With a learned potential, on a structure that the potential relaxed and DFT didn't, we obtain for ZrSc2Zn2S3 (space group #139) a MLIP-relaxed volume (no DFT relaxation) of 17.38 Å³/atom, an energy of formation ΔEf from a machine-learned interatomic potential at the geometry optimized with that potential rather than DFT of -1.303 eV/atom and a machine-learned force field energy above the hull of competing phases (MLFF-optimised geometry, not optimised by DFT) of 246 meV atom⁻¹.
Calculations on SiB5C (space group Cm) with a learned potential, on a structure that the potential relaxed and DFT didn't yield a MLIP-relaxed volume (no DFT relaxation) of 8.40 Å³/atom, an energy of formation ΔEf from a machine-learned interatomic potential at the geometry optimized with that potential rather than DFT of -0.028 eV/atom and a machine-learned force field energy above the hull of competing phases (MLFF-optimised geometry, not optimised by DFT) of 86 meV atom⁻¹.
With a learned potential, on a structure that the potential relaxed and DFT didn't, we obtain for AlCo4FeSc2B2 (space group #127) a MLIP-relaxed volume (no DFT relaxation) of 11.17 Å³/atom, an energy of formation ΔEf from a machine-learned interatomic potential at the geometry optimized with that potential rather than DFT of -0.527 eV/atom and a machine-learned force field energy above the hull of competing phases (MLFF-optimised geometry, not optimised by DFT) of 16 meV atom⁻¹.
With a learned potential, on a structure that the potential relaxed and DFT didn't, we obtain for WLi3O5H (space group #1) a MLIP-relaxed volume (no DFT relaxation) of 9.08 Å³/atom, an energy of formation ΔEf from a machine-learned interatomic potential at the geometry optimized with that potential rather than DFT of -2.186 eV/atom and a machine-learned force field energy above the hull of competing phases (MLFF-optimised geometry, not optimised by DFT) of 34 meV atom⁻¹.
Calculations on Si3O5Se (space group P1) with a learned potential, on a structure that the potential relaxed and DFT didn't yield a MLIP-relaxed volume (no DFT relaxation) of 15.25 Å³/atom, an energy of formation ΔEf from a machine-learned interatomic potential at the geometry optimized with that potential rather than DFT of -2.636 eV/atom and a machine-learned force field energy above the hull of competing phases (MLFF-optimised geometry, not optimised by DFT) of 109 meV atom⁻¹.
With a learned potential, on a structure that the potential relaxed and DFT didn't, we obtain for ReN (rhenium mononitride) (space group #221) a MLIP-relaxed volume (no DFT relaxation) of 10.92 Å³/atom, an energy of formation ΔEf from a machine-learned interatomic potential at the geometry optimized with that potential rather than DFT of 0.112 eV/atom and a machine-learned force field energy above the hull of competing phases (MLFF-optimised geometry, not optimised by DFT) of 138 meV atom⁻¹.
Calculations on FeBe2H6 (space group P21/c) with a learned potential, on a structure that the potential relaxed and DFT didn't yield a MLIP-relaxed volume (no DFT relaxation) of 6.18 Å³/atom, an energy of formation ΔEf from a machine-learned interatomic potential at the geometry optimized with that potential rather than DFT of -0.005 eV/atom and a machine-learned force field energy above the hull of competing phases (MLFF-optimised geometry, not optimised by DFT) of 81 meV atom⁻¹.
Calculations on SnPtLi (space group #194) with a learned potential, on a structure that the potential relaxed and DFT didn't yield a MLIP-relaxed volume (no DFT relaxation) of 16.86 Å³/atom, an energy of formation ΔEf from a machine-learned interatomic potential at the geometry optimized with that potential rather than DFT of -0.632 eV/atom and a machine-learned force field energy above the hull of competing phases (MLFF-optimised geometry, not optimised by DFT) of 3 meV atom⁻¹.
With a learned potential, on a structure that the potential relaxed and DFT didn't, we obtain for Co2CaGe (space group #194) a MLIP-relaxed volume (no DFT relaxation) of 18.35 Å³/atom, an energy of formation ΔEf from a machine-learned interatomic potential at the geometry optimized with that potential rather than DFT of -0.221 eV/atom and a machine-learned force field energy above the hull of competing phases (MLFF-optimised geometry, not optimised by DFT) of 142 meV atom⁻¹.
With a learned potential, on a structure that the potential relaxed and DFT didn't, we obtain for HgAgAs (space group #62) a MLIP-relaxed volume (no DFT relaxation) of 21.46 Å³/atom, an energy of formation ΔEf from a machine-learned interatomic potential at the geometry optimized with that potential rather than DFT of 0.149 eV/atom and a machine-learned force field energy above the hull of competing phases (MLFF-optimised geometry, not optimised by DFT) of 173 meV atom⁻¹.
Calculations on SrScZrAs3 (space group P21/m) with a learned potential, on a structure that the potential relaxed and DFT didn't yield a MLIP-relaxed volume (no DFT relaxation) of 23.00 Å³/atom, an energy of formation ΔEf from a machine-learned interatomic potential at the geometry optimized with that potential rather than DFT of -1.359 eV/atom and a machine-learned force field energy above the hull of competing phases (MLFF-optimised geometry, not optimised by DFT) of 23 meV atom⁻¹.
Calculations on GeNb2O7 (space group Ibam) with a learned potential, on a structure that the potential relaxed and DFT didn't yield a MLIP-relaxed volume (no DFT relaxation) of 13.29 Å³/atom, an energy of formation ΔEf from a machine-learned interatomic potential at the geometry optimized with that potential rather than DFT of -2.507 eV/atom and a machine-learned force field energy above the hull of competing phases (MLFF-optimised geometry, not optimised by DFT) of 94 meV atom⁻¹.